formula; space group; system; theory; remark; result
4H-SiC; P63mc; Fe on Si's site, 4H polytype, charge 0, spin 2, on the hexagonal site of Si, about Cs symmetry, nucleus: C with 3 Si at 1.85 to 1.86 Å and 1 Fe at 1.98 Å, 1.98 Å from the atom with the most spin; r2SCAN on HSE06 geometries; in a test radical the isotropic part was over 25% off the all-electron value; "isotropic ¹³C hyperfine coupling a 9.03 MHz; axial ¹³C hyperfine coupling b (A∥ = a + 2b) 4.34 MHz"
C; Fd-3m, cubic; V_{C}, charge -2, spin 1, about C3v symmetry, nucleus: C with 4 C at 1.54 to 1.55 Å, 2.45 Å from the atom with the most spin, mean of 6 alike; PBEsol on HSE06 geometries; not a gapped ground state in this method; "isotropic ¹³C hyperfine coupling a 12.5 MHz; axial ¹³C hyperfine coupling b (A∥ = a + 2b) 1.60 MHz; net spin on the atom (in its Voronoi cell) 0.025 electrons"